Computed values

## O/Au(111) with 27.5 O atoms nm⁻² adsorbed on the originally clean surface, 0.87 nm² cell
r2SCAN+rVV10 results
remark: a rebuilt layer, which a real surface needn't reach; from a provisional projection
mean O-Au ICOHP (added O bonded to 3 Au, with at least one of those over 0.6 Å above it): -2.93 eV
mean O-Au bond order ICOBI (added O bonded to 3 Au, with at least one of those over 0.6 Å above it): 0.39